DFT results

B3LYP predicts that SnHf2SiO8 (space group No. 12) has a volume per atom of 11.4 A^3/atom.
HSE06 gives LaAgGa2Al (space group I-4m2) a lowest ω_opt(Γ) (< 0 if imaginary) of 68.91 cm^-1.